Q: What does transition-state theory on optB88-vdW//r²SCAN+rVV10 (no better than guessing on published processes) give for the initial uptake of bis(ethylcyclopentadienyl)ruthenium after the inhibitor hexafluoroacetylacetone (enol) (100 Pa; a full layer wherever it stays) on bare Ru(0001) vs. methylated amorphous SiO₂ standing in for SiOCH, σ(Si-CH₃) = 2.8 nm⁻², σ(OH) = 1.4 nm⁻² (10 Pa precursor partial pressure) (remark: r2SCAN+rVV10 missed its lab check on sticking probabilities; first steps on ideal surfaces, not a film's selectivity; one patch of a glass that a learned potential made; the limits are for a further step that takes 1 s or no time; the slab may have a lower form; this approach missed its lab check on selectivity; uptake on Ru(0001) is rough; uptake on SiOCH may be too high)?
A: The lower limit of log10 of the uptake rate on Ru(0001) over that on SiOCH (150 °C) is 10.4 and the upper limit of log10 of the uptake rate on Ru(0001) over that on SiOCH (150 °C) is 14.1.